Ba₄Al₄Si₃As (space group P6̄m2) by r2SCAN+rVV10 → total magnetic moment per atom 0.00 μ_B/atom
Ta4CrSi3 (space group I4/mcm), no spin by r²SCAN → G 128 GPa, tensile modulus 325 GPa
Se₅S (space group C2) by r²SCAN → calculated VBM–CBM gap 1.51 eV
Lu₃C₂ (space group P3̄m1) by r2SCAN+D4 → incompressibility 75 GPa
HfTa₉Nb₂C₆ (space group P31m) by r2SCAN, intrinsic part, bands filled at 300 K → intrinsic spin Hall conductivity calculated with r²SCAN -1178 ħ/e S/cm
BeGaBO₄ (space group I4̄) by HSE → calculated lowest direct bandgap 6.74 eV, calculated density 4.17 g/cm3, energy relative to competing phases 15 meV atom⁻¹
HgAs₂ (space group P4₃2₁2) by r²SCAN → κph,a (300 K, r2SCAN BTE) 1.24 W m⁻¹ K⁻¹, κL along b at 300 K (r2SCAN, phonon BTE) 1.24 W m⁻¹ K⁻¹, c-axis lattice thermal conductivity at 300 K from the Boltzmann transport equation with r2SCAN 1.39 W m⁻¹ K⁻¹, cutoff MFP giving half of the total lattice thermal conductivity at 300 K by the BTE with the r2SCAN meta-GGA 33.6 nm, directionally averaged lattice thermal conductivity κl at 300 K for a monoisotopic composition (Peierls–Boltzmann equation, r2SCAN) 1.29 W m⁻¹ K⁻¹, 4-phonon to total scattering rate ratio for heat-carrying modes (phonon BTE, r2SCAN, 300 K) 14.7 %
CdAsP (space group I2₁2₁2₁), temperature: 600, bands: hse06, carriers: electrons, doping: 19 by phonons at Γ and the response to a field (r2SCAN) → zero-frequency dielectric constant ε(0) given to AMSET 15.6, effective polar optical phonon energy 16 meV
CsCu3O2 (space group P-3m1), temperature: 900, bands: hse06, carriers: electrons, doping: 19 by strained cells' levels (r2SCAN, without spin-orbit coupling) → CBM deformation potential E_def 1.0 eV
PbSnS2 (space group Pmc21) by r2SCAN+rVV10 → G 21 GPa, tensile modulus 54 GPa
α-CuInSe₂ by r²SCAN → incompressibility 61 GPa [expt.: bulk modulus = 75 GPa]
KHgAuSnTe₄ (space group C2) by HSE → calculated lowest direct bandgap 1.45 eV
Cu₄Si₂SeS₅ (space group P1) by r²SCAN → cell volume per atom 17.9 Å3/atom
Li₂Sr₅Ca₁₀Si₄S₁₈ (space group R3̄m) by HSE → calculated VBM–CBM gap 1.46 eV
LiBaC₁₂ (space group P6/mmm) by r²SCAN → E_form -0.09 eV per atom
Lu₂Ta₃N₄ (space group P6₃/mmc) by r²SCAN → G 104 GPa, tensile modulus 275 GPa